Simulation summary

[transition-state theory on HSE06-D3(BJ)//r2SCAN+rVV10] Cl-Si(111) surface with each top Si atom singly terminated, etch step (*Si)3SiCl + HF(g) → (*Si)3SiF + HCl(g) (HF replacing Cl), in-plane cell area of 1.15 nm² (remark: r2SCAN+rVV10 missed its lab check on barriers; a higher saddle may lie on the way): log10(r/s⁻¹) for barrier crossing per vacant site from the gas at 1 Torr and 25 °C = -21.1, log10(r/s⁻¹) for barrier crossing per vacant site from the gas at 1 Torr and 250 °C = -10.9, log10(r/s⁻¹) for barrier crossing per vacant site from the gas at 1 Torr and 600 °C = -5.3, common logarithm of the rate coefficient in s⁻¹ for crossing the barrier from the adsorbed state at 25 °C = -14.6